| Crystal | Symmetry | Case | Theory | Remark | Result |
|---|---|---|---|---|---|
| CaScCu2Pb2 | P-3m1, No. 164 | - | r2SCAN+rVV10 | - | density of states within about 0.2 eV of the Fermi energy 0.420 states/eV per atom |
| IrRhZnSn | F-43m, No. 216 | lattice parameters set to IrRhZnGa values | r2SCAN-L | - | density of states within about 0.2 eV of the Fermi energy 0.477 states/eV per atom; average band velocity magnitude at E_F 4.203 10⁵ m/s |
| B3N2As | P3m1, No. 156 | at 6 GPa | WC | - | density of states within about 0.2 eV of the Fermi energy 0.084 states/eV per atom |
| AuAg | P-3m1, No. 164 | - | DFT (LDA) | - | density of states within about 0.2 eV of the Fermi energy 0.303 states/eV per atom; average band velocity magnitude at E_F 12.20 10⁵ m/s |
| TaPt | P4/nmm | -3% biaxial strain in the (100) plane | hybrid DFT (HSE06) | - | density of states within about 0.2 eV of the Fermi energy 0.371 states/eV per atom; average band velocity magnitude at E_F 6.664 10⁵ m/s; strain energy 24.74 meV/atom; half-trace of the in-plane stress tensor (compression negative) -8.038 GPa |
| Sn2MoS2Se4 | P-3m1 | - | r2SCAN+rVV10 | doubtful: two programs disagree under rVV10 | density of states within about 0.2 eV of the Fermi energy 0.209 states/eV per atom; electron spin polarization in an energy window around E_F 92.76 %; maximum spin magnetic moment on a single atom 1.806 μ_B |
| HfTaF6 | Fm-3m, No. 225 | - | SCAN | doubtful: a missing or small moment may come from starting with too little spin, or none | density of states within about 0.2 eV of the Fermi energy 1.070 states/eV per atom |
| Ca2MgSnN | P4/mmm, No. 123 | - | r2SCAN+D3(BJ) | doubtful | density of states within about 0.2 eV of the Fermi energy 0.348 states/eV per atom |
| TiNbP2 | P-3m1, No. 164 | - | DFT (PBEsol) | - | density of states within about 0.2 eV of the Fermi energy 0.722 states/eV per atom; average band velocity magnitude at E_F 3.134 10⁵ m/s; Hill-averaged shear modulus G_H 101.5 GPa; polycrystalline Young's modulus (Hill) 253.2 GPa; elastic stiffness constant C11 236.7 GPa; elastic stiffness constant C12 81.48 GPa |
| A15 Mo3Ir | - | at 2.5 GPa | WC | - | density of states within about 0.2 eV of the Fermi energy 1.118 states/eV per atom |
| Sc2NbZn | P4/mmm, No. 123 | - | hybrid DFT (HSE06) | - | density of states within about 0.2 eV of the Fermi energy 0.586 states/eV per atom; average band velocity magnitude at E_F 3.950 10⁵ m/s |
| ZrPt2SSe5 | P3m1 | - | DFT (PBEsol) | - | density of states within about 0.2 eV of the Fermi energy 0.130 states/eV per atom |
| Mg2Y | P6/mmm | - | DFT (PBEsol) | - | density of states within about 0.2 eV of the Fermi energy 0.785 states/eV per atom; average band velocity magnitude at E_F 4.290 10⁵ m/s; Hill-averaged shear modulus G_H 24.31 GPa; polycrystalline Young's modulus (Hill) 60.80 GPa; elastic stiffness constant C11 93.30 GPa; elastic stiffness constant C12 20.51 GPa |
| B2 RhAl | - | +2% biaxial (111) strain at constant perpendicular cell length | hybrid DFT (HSE06) | - | density of states within about 0.2 eV of the Fermi energy 0.185 states/eV per atom; average band velocity magnitude at E_F 7.610 10⁵ m/s; strain energy 15.84 meV/atom; half-trace of the in-plane stress tensor (compression negative) 9.254 GPa |
| PtCoO2 | R-3m, No. 166 | (0001) in-plane biaxial strain of +2.4% | DFT (PBEsol) | doubtful: the average over energy may be far from the value at the Fermi level itself, and can even change the other way | density of states within about 0.2 eV of the Fermi energy 0.137 states/eV per atom |
| PtAu | R-3m | - | hybrid DFT (HSE06) | - | density of states within about 0.2 eV of the Fermi energy 0.334 states/eV per atom; average band velocity magnitude at E_F 10.77 10⁵ m/s |